First-principles data

When amorphous Hf0.8Al0.2O1.9 on GaN is calculated with r²SCAN (remark: a learned potential made the glass), the ρ (insulator) is 7.82 g cm⁻³ and the insulator ε_∞ is 3.78.
When NbN(10-11) (P-6m2) on LaCuO2(01-12) (R-3m) is calculated with r²SCAN+rVV10 (remark: this method failed a lab check: work of separation), the work of separation W_sep is 2.01 J/m^2.
We ran r²SCAN+rVV10 with HSE06 band edges on KHgF3(100) (Pm-3m)/BaSnO3(100) (Pm-3m) and found that its band offset VBM(KHgF3) − VBM(BaSnO3) is 0.560 eV and its band offset CBM(KHgF3) − CBM(BaSnO3) is 0.142 eV.
When ScOBr on CdPSe3 is calculated with r²SCAN+rVV10, the interlayer binding energy is 10.2 meV Å⁻², the interlayer distance d is 3.54 angstrom and the interfacial dipole shift is -0.0236 eV.
We ran r²SCAN+rVV10 on P-3m1 CaCd2P2(0001) on F-43m InP(111)A, fit 2 and found that its work of separation W_sep is 1.11 J/m^2, its shortest interatomic distance across the interface is 2.51 angstrom and its interface dipole (ID) is -0.786 eV.
When a MoSe2/WSSe heterobilayer is calculated with r²SCAN+rVV10 with HSE06 band edges, the band offset CBM(MoSe2) − CBM(WSSe) is -0.494 eV.
When BaCdO2 (Pnma) is calculated with HSE06, the calculated E_gap is 2.29 eV.
When I4mm BaSrTi2O6(110) [perovskite (100)] on Cmc21 Cs2S3(010) is calculated with r²SCAN+rVV10, the work of separation W_sep is 0.703 J/m^2, the shortest interatomic distance across the interface is 2.66 angstrom and the interface dipole (ID) is 2.40 eV.
When CdS(10-10) (P6_3mc)/Ba2ZnN2(001) (I4/mmm), coincidence cell 2 is calculated with r²SCAN+rVV10 with HSE06 band edges, the band offset VBM(CdS) − VBM(Ba2ZnN2) is -1.92 eV and the band offset CBM(CdS) − CBM(Ba2ZnN2) is -0.908 eV.
When the Cu(P) alloy at 550 K is calculated with r²SCAN, the Gibbs energy of GB segregation is -0.878 eV, the lowest site segregation energy ΔE_seg is -1.05 eV and the solute misfit volume is 1.30 Å3.
We ran r²SCAN+rVV10 on Fddd TiGe2(111) on C2/c GdNbO4(110) (remark: this method failed a lab check: work of separation) and found that its work of separation W_sep is 0.741 J/m^2.
When Fm-3m Au(100) on F-43m Li2AgSb(100) is calculated with r²SCAN+rVV10 with HSE06 band edges (remark: this method failed a lab check: a barrier's change between two metals on one substrate), the φ_Bn is 1.04 eV and the φ_Bp is -0.375 eV.
When BaSi2O5(100) (Pnma)/Cu2HgSiSe4(010) (Pmn2_1) is calculated with r²SCAN+rVV10 with HSE06 band edges, the band offset VBM(BaSi2O5) − VBM(Cu2HgSiSe4) is -0.908 eV and the band offset CBM(BaSi2O5) − CBM(Cu2HgSiSe4) is 4.73 eV.
When SnS(100) (Pnma)/RbLaSe2(0001) (R-3m) is calculated with r²SCAN+rVV10 with HSE06 band edges, the band offset VBM(SnS) − VBM(RbLaSe2) is -1.07 eV and the band offset CBM(SnS) − CBM(RbLaSe2) is -2.71 eV.
We ran r²SCAN+rVV10 with HSE06 band edges on TbTe(100) (Fm-3m) deposited on GaAs(110) (F-43m) (remark: this method failed a lab check: a barrier's change between two metals on one substrate; 4f levels left out) and found that its φ_Bn is 0.458 eV and its φ_Bp is 0.848 eV.
When ZnAl2Se4(100) (I-4) on GaAs(100) (F-43m) is calculated with r²SCAN+rVV10, the shortest interatomic distance across the interface is 2.42 angstrom.
We ran r²SCAN+rVV10 on AlGaN2(100) (Pmc2_1) [wurtzite (11-20)] on AlGa3N4(010) (Cm) [wurtzite (11-20)] and found that its work of separation W_sep is 4.90 J/m^2, its shortest interatomic distance across the interface is 1.88 angstrom and its interface dipole (ID) is -0.237 eV.
When CdIn2GeN4 (Pmn2_1) (carriers: holes) is calculated with HSE06 with spin-orbit coupling where it matters, at 300 K, the m*_DOS,h (HSE06) is 1.66 m_e.
We ran r²SCAN+rVV10 on AcBr3(10-10) (P6_3/m) on MoTe2(0001) (P6_3/mmc) and found that its work of separation W_sep is 0.167 J/m^2, its shortest interatomic distance across the interface is 3.52 angstrom and its interface dipole (ID) is -0.0147 eV.
We ran r²SCAN+rVV10 on HfTe3(001) (P2_1/m) on ZrSiSe(001) (P4/nmm) and found that its work of separation W_sep is 0.316 J/m^2, its shortest interatomic distance across the interface is 3.63 angstrom and its Φ(HfTe3) − Φ(ZrSiSe) is -0.0225 eV.
When Ag(111) (Fm-3m) on YCo5(0001) (P6/mmm) is calculated with r²SCAN+rVV10, the work of separation W_sep is 3.22 J/m^2, the shortest interatomic distance across the interface is 2.68 angstrom and the Φ(Ag) − Φ(YCo5) is 0.0263 eV.
When CaZnF4(101) (I4_1/a)/Ca3PN(110) (Pm-3m) is calculated with r²SCAN+rVV10 with HSE06 band edges, the band offset VBM(CaZnF4) − VBM(Ca3PN) is -7.07 eV and the band offset CBM(CaZnF4) − CBM(Ca3PN) is -0.863 eV.
We ran r²SCAN+rVV10 on P63/mmc Tl(0001) on I41/a HfGeO4(112) and found that its shortest interatomic distance across the interface is 2.48 angstrom and its interface dipole (ID) is -1.62 eV.
When Fm-3m MgSe(100) on F-43m SiGe(110) is calculated with r²SCAN+rVV10, the work of separation W_sep is 0.660 J/m^2, the shortest interatomic distance across the interface is 2.45 angstrom and the interface dipole (ID) is -1.07 eV.
When SrO(100) (Fm-3m) on Ca3VN3(100) (Cmcm) is calculated with r²SCAN+rVV10, the work of separation W_sep is 1.02 J/m^2, the shortest interatomic distance across the interface is 2.31 angstrom and the interface dipole (ID) is -0.338 eV.
When I41/amd ZrSiO4(110) on Pmn21 Te2SO7(010) is calculated with r²SCAN+rVV10, the work of separation W_sep is 0.237 J/m^2, the shortest interatomic distance across the interface is 2.50 angstrom and the interface dipole (ID) is 1.11 eV.
We ran r²SCAN+rVV10 on HoTl(100) (Pm-3m) on Y3Al5O12(100) (Ia-3d) and found that its shortest interatomic distance across the interface is 2.17 angstrom and its interface dipole (ID) is 1.02 eV.
When Fm-3m Al(110) on Imma Ca3GeO(121) is calculated with r²SCAN+rVV10 (remark: this method failed a lab check: work of separation), the work of separation W_sep is 1.10 J/m^2.
When the Al0.1875Ga0.8125N–Al0.125Ga0.875N heterointerface, pseudomorphic on Al0.1875Ga0.8125N(0001) is calculated with HSE06 with spin–orbit coupling (remark: this method failed a lab check: barrier for holes), the band offset VBM(Al0.1875Ga0.8125N) − VBM(Al0.125Ga0.875N) is -0.0330 eV.
We ran r²SCAN+rVV10 on the AlF3(01−12)–Cr(110) interface and found that its equilibrium interfacial distance d_0 is 1.57 angstrom.
When NbO2(100) (I4_1/a) on SnO2(101) (P4_2/mnm) is calculated with r²SCAN+rVV10, the work of separation W_sep is 1.86 J/m^2, the shortest interatomic distance across the interface is 1.80 angstrom and the interface dipole (ID) is -1.41 eV.
We ran r²SCAN+rVV10 on Au(111) (Fm-3m) on BaB2Se6(001) (Cmce) and found that its shortest interatomic distance across the interface is 2.66 angstrom and its interface dipole (ID) is 0.670 eV.